Calculated properties

Mo$_{\mathrm{Cu}}^{×}$ in CuMoNi (P-6m2) (36-atom cell, from the pure elements) was studied in HSE06 (remark: doubtful: it includes the strain energy of another functional's geometry), where its E$_{form}$ equals 1.57 eV.

V$_{\mathrm{K}}^{×}$ in Br$_{6}$K$_{2}$Ru (C2/m) (36-atom cell, from the pure elements) was studied in r2SCAN, where its E$_{form}$ equals 4.37 eV.

V$_{\mathrm{Si}}^{×}$ (site 2 of 3) in La$_{2}$Rh$_{3}$Si$_{4}$Zn (P-4m2) (40-atom cell, from the pure elements) was studied in PBEsol, where its E$_{form}$ equals 2.25 eV.

V$_{\mathrm{Cd}}^{×}$ (site 3 of 4) in Cd$_{4}$SeTe$_{4}$Zn (Cm) (30-atom cell, from the pure elements) was studied in LDA (remark: doubtful: it includes the strain energy of another functional's geometry), where its E$_{form}$ equals 2.69 eV.